CrPb3SeTe3 in R3m by AM05 (remark: doubtful: it includes the strain energy of another functional's geometry) => formation energy -0.24 eV/atom
ordered Hg0.5Zn0.5Te in P-4m2, biaxially strained by +3% in the (001) plane by PET-OMat-S (machine-learned potential) => strain-induced change in total energy 7.695 meV/atom, half-trace of the in-plane stress tensor (compression negative) 1.220 GPa
ordered Y2Al0.5Ga0.5Si2 in C2/m by DFT (LDA) => electronic density of states near the Fermi level (within about 0.4 eV) 0.481 states/eV per atom, excess enthalpy over a mechanical mixture of Immm Y2AlSi2 and Immm Y2GaSi2 1.497 meV/atom
ordered Ba0.5Sr0.5TaNO2 in I4mm by SevenNet-0 (machine-learned potential) => mean atomic volume 14.0 A^3/atom